DFT results

compound, space group, system, method, remark, result
In-Zn-O in the amorphous phase (In:Zn at. ratio 1:5), -, "O atom (of a hydroxyl; neighbours Zn at 1.99 Å (which has 4 O), Zn at 2.00 Å (4 O), Zn at 2.08 Å (4 O); H at 0.977 Å; 0.98 Å from the defect) at interstitial H (charge +1; as a hydroxyl; nearest metals Zn at 2.5 Å, Zn at 2.5 Å, Zn at 2.5 Å, Zn at 2.6 Å and Zn at 2.7 Å)", r2SCAN ΔSCF, "a learned potential made the glass; without the cell's charged background, about 0.2 eV higher per unit of positive charge", O 1s BE shift vs. mean O BE of the defect-free film 1.94 eV
amorphous InGaZnO4 of low density (5.24 g/cm³), -, "O atom (neighbours Zn at 1.92 Å (which has 3 O), Zn at 2.07 Å (5 O), In at 2.15 Å (5 O), In at 2.18 Å (4 O); 2.98 Å from the defect) at interstitial H (charge -1; as H on metal; nearest metals In at 1.7 Å, Ga at 3.1 Å, Ga at 3.5 Å, Zn at 3.7 Å and Ga at 3.7 Å)", r2SCAN ΔSCF, "not checked against measurements; a learned potential made the glass; usually not the lowest form at this charge; without the cell's charged background, about 0.2 eV higher per unit of positive charge", O 1s BE shift vs. mean O BE of the defect-free film 0.24 eV
In-Ga-O in the amorphous phase (In:Ga at. ratio 1:1), -, "O atom (neighbours Ga at 1.83 Å (which has 4 O), In at 2.14 Å (4 O), In at 2.17 Å (6 O); 2.18 Å from the defect) at an O vacancy (charge +2; the missing O was bonded to 1 In and 2 Ga; nearest metals Ga at 2.3 Å, Ga at 2.3 Å, Ga at 2.6 Å, Ga at 2.8 Å and In at 3.1 Å)", r2SCAN ΔSCF, "not checked against measurements; a learned potential made the glass; without the cell's charged background, about 0.2 eV higher per unit of positive charge", O 1s BE shift vs. mean O BE of the defect-free film 0.48 eV
zircon-type HfSiO₄, -, "Ge_Hf defect, charge 0, atom: O with 1 Si at 1.66 Å, 1 Ge at 1.92 Å and 1 Hf at 2.35 Å, 1.9 Å from the defect", PBEsol ΔSCF on r2SCAN geometries, such values missed their lab check, O 1s core-level shift relative to the perfect crystal 0.38 eV
amorphous In-Ga-Zn oxide (In:Ga:Zn = 2:3:1), -, "O atom (of a hydroxyl; neighbours In at 2.18 Å (which has 6 O), In at 2.35 Å (6 O), In at 2.36 Å (6 O); H at 0.974 Å; 0.97 Å from the defect) at interstitial H (charge +1; as a hydroxyl; nearest metals In at 2.7 Å, In at 2.8 Å, In at 2.9 Å, In at 2.9 Å and In at 3.0 Å)", r2SCAN ΔSCF, "a learned potential made the glass; without the cell's charged background, about 0.2 eV higher per unit of positive charge", O 1s BE shift vs. mean O BE of the defect-free film 1.45 eV
sapphire (Al₂O₃), -, "C_Al-V_Al complex, charge -2, atom: O with 1 C at 1.29 Å and 2 Al at 1.97 to 2.01 Å, 1.3 Å from the defect", HSE06 ΔSCF on r2SCAN geometries, such values missed their lab check, O 1s core-level shift relative to the perfect crystal 2.10 eV
Al₂O₃/SiO₂ bilayer on (001) silicon, -, O atom (bonded to 2 Si at 1.63 to 1.65 Å with an angle of 150°; 1.7 Å from the defect's centre; 0.1 Å into the amorphous SiO2 from the Si/SiO2 interface at the channel's lower face) at a Si dangling bond (backed by two Si and one O) (charge 0; spin moment 1 μB; 0.5 Å into the Si from the Si/SiO2 interface at the channel's lower face) in a stack, HSE06 ΔSCF, atoms' shifts narrowly missed their lab check; one small model of the interface; the mean of any spin-split line, O 1s binding energy shift with respect to the average peak position within the amorphous SiO₂ on top of the channel without the defect -1.45 eV
am-In₂O₃, -, "O atom (neighbours In at 2.07 Å (which has 5 O), In at 2.23 Å (5 O), In at 2.23 Å (5 O), In at 2.45 Å (6 O); 2.59 Å from the defect) at interstitial H (charge -1; as H on metal; nearest metals In at 1.8 Å, In at 1.9 Å, In at 2.8 Å, In at 2.9 Å and In at 3.5 Å)", HSE06 ΔSCF on r2SCAN geometries, "not checked against measurements; a learned potential made the glass; usually not the lowest form at this charge; without the cell's charged background, about 0.2 eV higher per unit of positive charge", O 1s BE shift vs. mean O BE of the defect-free film -0.40 eV
"O-covered Mo(110) (0.50 ML, threefold sites, 2×1)", -, "O atom (bonded to H and C; donating an H bond to O) of intact adsorbed acetylacetone (enol), adsorbed at a surface density of 0.89 × 10¹⁴ per cm²", RPBE ΔSCF on r2SCAN+rVV10 geometries, "not checked against measurements; at best metastable, as a reacted form is lower", "core-level O 1s binding-energy shift (relative to O bonded to H and C in gaseous Hacac, after adding the adsorbate-free surface's work function) -0.94 eV"
HfO₂ on InP(001) (In-term.), -, O atom (bonded to 3 Hf at 2.11 to 2.38 Å and 1 In at 2.14 Å; 1.5 Å into the amorphous HfO2 from the interface) in a stack, HSE06 ΔSCF, atoms' shifts narrowly missed their lab check; one small model of the interface, O 1s BE shift (reference: mean peak position inside the amorphous HfO₂ film) 0.12 eV
amorphous In-Ga-Zn-O (In:Ga:Zn = 1:3:2), -, "O atom (neighbours Ga at 1.83 Å (which has 4 O), Zn at 1.92 Å (4 O), Zn at 1.92 Å (4 O); 3.5 Å from the defect) at an O vacancy (charge 0; the missing O was bonded to 2 In and 1 Ga; nearest metals Ga at 1.6 Å, In at 1.7 Å, In at 2.2 Å, Zn at 2.7 Å and Ga at 2.7 Å)", HSE06 ΔSCF on r2SCAN geometries, not checked against measurements; a learned potential made the glass, O 1s BE shift vs. mean O BE of the defect-free film -0.35 eV
MgO, Fm-3m, "F on O's site next to a vacancy of Mg, charge -1, atom: O with 5 Mg at 1.98 to 2.05 Å, 2.2 Å from the defect", HSE06 ΔSCF on r2SCAN geometries, such values missed their lab check, O 1s core-level shift relative to the perfect crystal -1.14 eV
"OH- and H-passivated Si(100)-2×1 (one of each per dimer, OH lining one side of the row and H the other)", -, "O atom (in C2HF3O2; bonded to C, and to Si of the surface) of reacted CF3COOH (inserted into a surface Si-Si bond), adsorbed at a surface density of 0.85 × 10¹⁴ per cm²", r2SCAN ΔSCF on r2SCAN+rVV10 geometries, not checked against measurements; other products may be lower, "E_B(O 1s) − E_B(O 1s, O bonded to C in CF₃COOH gas) -2.88 eV; ΔBE_initial(O 1s) vs. O bonded to C in CF₃COOH(g) -0.28 eV; final-state contribution to the O 1s core-level shift relative to O bonded to C in gas-phase CF₃COOH -2.60 eV"
wurtzite ZnO, P6₃mc, "In_Zn defect, charge +1, atom: O with 3 Zn at 2.00 to 2.02 Å and 1 In at 2.06 Å, 2.1 Å from the defect", PBEsol ΔSCF on r2SCAN geometries, such values missed their lab check, O 1s core-level shift relative to the perfect crystal 0.72 eV
amorphous HfO2 between TiN(001) electrodes, -, O atom (bonded to 1 Al at 1.84 Å and 2 Hf at 2.01 to 2.15 Å; bonded to the added Al; 4.4 Å into the amorphous HfO2 from the electrode's outer plane) at Al on N's site (2.6 Å into the amorphous HfO2 from the electrode's outer plane) in a stack, LAK ΔSCF on r2SCAN geometries, "atoms' shifts narrowly missed their lab check; one small model of the interface; the stack has a lower, rebuilt form; includes a wider rearrangement of the stack; atoms move off their sites; the shift's zero is unsure by a few tenths of an eV", O 1s XPS peak shift toward higher binding energy relative to the mean line of defect-free a-HfO₂ at 3–5.5 Å from the metal 0.59 eV
amorphous Al2O3 on amorphous In3GaZn2O8, -, O atom (bonded to 1 N at 1.54 Å and 2 Al at 1.79 to 1.80 Å; bonded to the added N; 4.3 Å into the amorphous Al2O3 from the interface) at an O vacancy with added N (charge +1; 5.2 Å into the amorphous Al2O3 from the interface) in a stack, HSE06 ΔSCF, atoms' shifts narrowly missed their lab check; one small model of the interface; includes a wider rearrangement of the stack; includes this model's interface dipole, ΔE_B(O 1s) referenced to the average line position inside the a-In₃GaZn₂O₈ layer without the defect 2.27 eV
HfZrO4, Pc, "C on O's site next to interstitial H, polar orthorhombic phase, Hf and Zr in alternate (001) planes, charge +3, on the O site with 2 Zr at 2.04 to 2.16 Å and 1 Hf at 2.13 Å, atom: O with 1 C at 1.45 Å, 2 Zr at 2.20 to 2.28 Å and 1 Hf at 2.36 Å, 1.4 Å from the defect", PBEsol ΔSCF on r2SCAN geometries, such values missed their lab check, O 1s BE shift referenced to the same crystallographic site in the pristine host 2.60 eV; O 1s core-level binding energy shift relative to the average over O sites in the perfect crystal 2.37 eV
In-Zn-O in the amorphous phase (In:Zn at. ratio 1:2), -, "O atom (of a hydroxyl; neighbours Zn at 1.95 Å (which has 4 O), Zn at 1.99 Å (4 O), Zn at 2.04 Å (4 O); H at 1.030 Å; 1.03 Å from the defect) at interstitial H (charge +1; as a hydroxyl; nearest metals Zn at 2.4 Å, Zn at 2.6 Å, Zn at 2.6 Å, Zn at 2.6 Å and Zn at 2.7 Å)", HSE06 ΔSCF on r2SCAN geometries, "a learned potential made the glass; the structure isn't a minimum in HSE06; without the cell's charged background, about 0.2 eV higher per unit of positive charge", O 1s BE shift vs. mean O BE of the defect-free film 1.35 eV
Al₂O₃/Al₀.₂₅Ga₀.₇₅N(0001) stack, -, O atom (bonded to 3 Al at 1.78 to 2.00 Å; 6.4 Å from the defect's centre; 5.0 Å into the amorphous Al2O3 from the interface at the Ga face (0001) of Al0.25Ga0.75N) at an O vacancy (charge +1; spin moment 1 μB; 3.2 Å into the amorphous Al2O3 from the interface at the N face (000-1) of Al0.25Ga0.75N) in a stack, HSE06 ΔSCF, atoms' shifts narrowly missed their lab check; one small model of the interface; the glass has partly ordered; the mean of any spin-split line, ΔE_B(O 1s) relative to the same atom in the defect-free system 0.23 eV
amorphous In-Ga-Zn-O (In:Ga:Zn = 2:1:1), -, "O atom (of a hydroxyl; neighbours In at 2.17 Å (which has 6 O), In at 2.25 Å (6 O), In at 2.29 Å (6 O); H at 0.967 Å; 0.97 Å from the defect) at interstitial H (charge +1; as a hydroxyl; nearest metals In at 2.7 Å, In at 2.7 Å, In at 2.8 Å, In at 3.2 Å and Ga at 3.4 Å)", HSE06 ΔSCF on r2SCAN geometries, "a learned potential made the glass; without the cell's charged background, about 0.2 eV higher per unit of positive charge", O 1s BE shift vs. mean O BE of the defect-free film 2.23 eV
SiO₂ on strained Si₀.₅Ge₀.₅(001) lattice-matched in plane to Si, -, O atom (bonded to 2 Si at 1.61 to 1.62 Å with an angle of 136°; 5.4 Å into the amorphous SiO2 from the interface) in a stack, PBEsol ΔSCF on HSE06 geometries, atoms' shifts narrowly missed their lab check; one small model of the interface; the alloy is an ordered stand-in, O 1s BE shift (reference: mean peak position inside the amorphous SiO₂ film) -0.04 eV; initial-state shift ΔE_B of the O 1s level relative to its mean in the interior of the amorphous SiO₂ -0.04 eV; final-state (relaxation) component of the O 1s chemical shift referenced to the mean peak position inside the amorphous SiO₂ 0.00 eV
In-Ga-O in the amorphous phase (In:Ga at. ratio 1:2), -, "O atom (neighbours Ga at 2.03 Å (which has 5 O), In at 2.08 Å (5 O), In at 2.11 Å (6 O), Ga at 2.12 Å (6 O)), non-defective cell, melt-quench realization 2", LAK ΔSCF on r2SCAN geometries, not checked against measurements; a learned potential made the glass, O 1s BE shift vs. mean O BE of the defect-free film -0.64 eV
SiO₂/Si(001), -, O atom (bonded to 1 B at 1.37 Å and 1 Si at 1.61 Å with an angle of 129°; bonded to the added B; 4.2 Å into the amorphous SiO2 from the interface) at a Si dangling bond (backed by three O) with B in place of the Si (charge 0; 3.3 Å into the amorphous SiO2 from the interface) in a stack, PBEsol ΔSCF on HSE06 geometries, atoms' shifts narrowly missed their lab check; one small model of the interface, ΔE_B(O 1s) relative to the same atom in the defect-free system 0.25 eV; initial-state contribution to the O 1s core-level shift relative to the same atom without the defect 0.13 eV; final-state term of ΔE_B(O 1s) relative to the same atom in the defect-free model 0.12 eV
sinoite (Si₂N₂O), -, "Zn_Si defect, charge -2, atom: O with 1 Si at 1.56 Å and 1 Zn at 1.88 Å, 1.9 Å from the defect", HSE06 ΔSCF on r2SCAN geometries, such values missed their lab check, O 1s core-level shift relative to the perfect crystal -3.49 eV
HfO2/SiO2 on Si(001) (model 2), -, O atom (bonded to 3 Hf at 1.98 to 2.10 Å; 1.7 Å into the amorphous HfO2 from the SiO2/HfO2 interface nearest the channel's lower face) in a stack, r2SCAN ΔSCF on HSE06 geometries, atoms' shifts narrowly missed their lab check; one small model of the interface; includes this model's interface dipole, O 1s BE shift (vs. mean line inside the a-SiO₂ on top of the channel) -1.92 eV
monoclinic HfO2, P21/c, "interstitial F next to interstitial H, charge 0, atom: O with 1 H at 0.97 Å, 3 Hf at 2.19 to 2.35 Å, 1 F at 2.24 Å and 2 O at 2.50 to 2.68 Å, 1.0 Å from the defect", r2SCAN ΔSCF, such values missed their lab check, O 1s BE shift referenced to the same crystallographic site in the pristine host 1.92 eV; O 1s core-level binding energy shift relative to the average over O sites in the perfect crystal 1.68 eV; initial-state O 1s binding-energy shift with respect to the corresponding site in the pristine crystal 1.30 eV; screening contribution to the O 1s binding-energy shift with respect to the corresponding site in the pristine crystal 0.62 eV
"Ir(111), with a quarter layer of O in fcc hollows (2×2)", -, "O atom (bonded to C, and to Ir of the surface) of intact adsorbed HCOOH, coverage 0.98 per nm²", PBEsol ΔSCF on r2SCAN+rVV10 geometries, not checked against measurements, O 1s binding energy shift relative to O bonded to C in gas-phase HCOOH (work function of the adsorbate-free surface added) -1.03 eV
"Si0.5Ge0.5(100)-(2×1), with one H on each dimer atom", -, "O atom (in C5H9O2; bonded to H and C; donating an H bond to O) of reacted acetylacetone (enol) (turned into C5H9O2 (with H from the slab, on Si)), coverage 0.82 per nm²", HSE06 ΔSCF on r2SCAN+rVV10 geometries, not checked against measurements; one random arrangement of the alloy; other products may be lower, core-level O 1s binding-energy shift (relative to O bonded to H and C in gaseous Hacac) -1.34 eV
amorphous In-Ga-Zn-O (In:Ga:Zn = 1:3:6), -, "O atom (of a hydroxyl; neighbours Zn at 1.94 Å (which has 4 O), Zn at 2.03 Å (5 O), Zn at 2.07 Å (4 O); H at 1.020 Å; 1.02 Å from the defect) at interstitial H (charge +1; as a hydroxyl; nearest metals Zn at 2.2 Å, Zn at 2.4 Å, Zn at 2.4 Å, Ga at 2.6 Å and Zn at 2.8 Å)", HSE06 ΔSCF on r2SCAN geometries, "a learned potential made the glass; includes a lasting rearrangement of the glass; without the cell's charged background, about 0.2 eV higher per unit of positive charge", O 1s BE shift vs. mean O BE of the defect-free film 1.27 eV
sandwich of non-crystalline HfO₂ between tungsten (110) slabs enriched in oxygen by 6.2 atoms per nm², -, O atom (bonded to 4 Hf at 2.09 to 2.26 Å; 3.6 Å into the amorphous HfO2 from the electrode's outer plane) in a stack, PBEsol ΔSCF on r2SCAN geometries, "atoms' shifts narrowly missed their lab check; one small model of the interface; the stack has a lower, rebuilt form; the shift's zero is unsure by a few tenths of an eV", O 1s CLS vs. mean BE in a-HfO₂ at 3–5.5 Å from the metal 0.02 eV; initial-state contribution to the O 1s core-level shift relative to the mean line in the amorphous HfO₂ at 3 to 5.5 Å from the metal 0.03 eV; O 1s final-state shift vs. the mean BE in a-HfO₂ at 3–5.5 Å from the metal -0.01 eV
W(110) (clean surface), -, "O atom (bonded to C and Si, and to W of the surface) of intact adsorbed SiMe3(OMe), adsorbed at a surface density of 0.88 × 10¹⁴ per cm²", r2SCAN ΔSCF on r2SCAN+rVV10 geometries, not checked against measurements, "core-level O 1s binding-energy shift (relative to O bonded to C and Si in gaseous SiMe3(OMe), after adding the adsorbate-free surface's work function) 0.33 eV; initial-state part of the O 1s shift (relative to O bonded to C and Si in gaseous SiMe3(OMe), after adding the adsorbate-free surface's work function) 2.93 eV; final-state (screening) part of the O 1s shift (relative to O bonded to C and Si in gaseous SiMe3(OMe), after adding the adsorbate-free surface's work function) -2.60 eV"
Rh(111) (clean surface), -, "O atom (bonded to 3 Rh of the surface) of reacted N2O (split into N2 (on Rh) and O (on Rh)), adsorbed at a surface density of 1.01 × 10¹⁴ per cm²", PBEsol ΔSCF on r2SCAN+rVV10 geometries, not checked against measurements; other products may be lower, O 1s binding energy shift relative to O bonded to N in gas-phase N₂O (work function of the adsorbate-free surface added) -6.38 eV